[HSE06 ΔSCF on r²SCAN geometries] alpha-Al2O3 (R-3c), vacancy of O next to a vacancy of O, charge 0, atom: O with 4 Al at 1.85 to 1.99 Å, 2.5 Å from the defect (remark: such values missed their lab check): core-level O 1s binding-energy shift (relative to the perfect crystal) = -0.17 eV
[hybrid DFT (HSE06)] anatase (TiO₂), point defect Fe_Ti, charge -1, spin 5/2, about D2d symmetry, nucleus: Ti with 6 O at 1.87 to 1.99 Å, 3.75 Å from the atom with the most spin, mean of 4 alike (remark: hardly checked against measurements for such a metal): principal ⁴⁷Ti hyperfine value (smallest in size) = -0.36 MHz, principal ⁴⁷Ti hyperfine value (middle in size) = -0.47 MHz, principal ⁴⁷Ti hyperfine value (largest in size) = -0.98 MHz, core-polarization part of the isotropic ⁴⁷Ti hyperfine coupling = 0.24 MHz
[harmonic transition-state theory on RPBE//rev-vdW-DF2] CHCC(a) → CH(a) + C2(a) on the copper (111) surface: log10 of the forward rate constant in s⁻¹ (200 °C) = -6.3, log10 of the forward rate constant in s⁻¹ (300 °C) = -2.9, log10 of the forward rate constant in s⁻¹ (400 °C) = -0.6, log10 of the backward rate constant in s⁻¹ (300 °C, per site at unit coverages) = 6.5
[HSE06-D3(BJ)//r²SCAN+rVV10 with a CCSD(T) cluster correction] otherwise H-terminated Si(110), reaction BH3(g) → BH2* + H* (dissociative adsorption) at two bonded surface atoms (bare Si and bare Si), slab model with a 1.25 nm² lateral cell (remark: not checked against measurements): reaction energy (from the separated reactants to the product) = -2.10 eV
[r²SCAN+rVV10] tetragonal (P42/nmc) ZrO2 with Ce on 12.5% of the cation sites, clamped to the polar phase's (001) plane at -2% biaxial strain, in its own lowest orientation, one quasi-random Zr28Ce4O64 cell (remark: not checked against measurements): shortest edge of the pseudocubic cell = 5.010 Å, middle edge of the pseudocubic cell = 5.200 Å, longest edge of the pseudocubic cell = 5.248 Å
[PW6B95-D3(BJ)//ωB97X-D3(BJ)] gas-phase ligand exchange Rh(cod)Cp + AlH3 → RhH(cod) + AlH2Cp, cod: 1,5-cyclooctadiene (remark: not checked against measurements): reaction enthalpy at 298 K = 113.0 kJ/mol
[HSE06 on r²SCAN geometries (VASP)] GaAs (F4̄3m, #216), Se on As's site at the extrinsic stacking fault on (111), defect charge of +1 (remark: not checked against measurements; uncertain by about 0.005 eV from the potential step across the fault): segregation energy (on the site nearest the fault plane, negative if bound, from the side of the polar fault on which the guest's energy is lower) = -0.003 eV, segregation energy (on the lowest site near the fault, negative if bound, from the side of the polar fault on which the guest's energy is lower) = -0.021 eV
[DFT (r2SCAN)] Au (Fm3̄m, #225), sheared along [100] on (001), cell otherwise free to relax (remark: so low a stress is rough, and there may be a later peak): true shear stress (at 7% shear strain) = 0.91 GPa, true shear stress (at 10.5% shear strain) = 0.67 GPa
[DFT (r2SCAN)] interstitial H in amorphous InGaZnO4 (cooled at 270 K/ps), charge -1, as a hydroxyl whose O is bonded to Zn at 2.04 Å, In at 2.15 Å, In at 2.28 Å, with the next O 1.62 Å from H (remark: a learned potential made the glass; this method's wavenumbers just missed their lab check): harmonic O-H stretch wavenumber = 2940 cm-1, O-H bond length = 1.005 Å, Bader charge of H = 0.62 e
[r²SCAN+rVV10//rev-vdW-DF2] SiHCl2 adsorbed on Mo(321) (remark: the same calculation in rev-vdW-DF2 missed its lab check): formation energy (against HCl(g), SiH4(g) and H2(g)) = -4.81 eV
[a collision-limit estimate on CCSD(T)//PBE0-D3(BJ)] gas-phase reaction CF2Cl2 → CF2Cl + Cl (remark: not checked against measurements): log10 of an upper bound on the high-pressure rate constant in s⁻¹ (200 °C) = -19.1, log10 of an upper bound on the high-pressure rate constant in s⁻¹ (300 °C) = -12.7, log10 of an upper bound on the high-pressure rate constant in s⁻¹ (400 °C) = -8.2
[PBEsol ΔSCF on r²SCAN+rVV10 geometries] clean Ta(110), surface Ta atom (bonded to 10 Ta, and to 2 O and C of the adsorbate; level with the adsorbate-free surface's top heavy atom) beside reacted acetic acid (split into C2H3O (on Ta) and OH (on Ta)), θ = 0.81 nm⁻² (remark: other products may be lower): core-level Ta 4f7/2 binding energy (from the Fermi level, calibrated to one measured line) = 22.31 eV, core-level Ta 4f7/2 binding-energy shift (relative to the substrate's own line) = 0.75 eV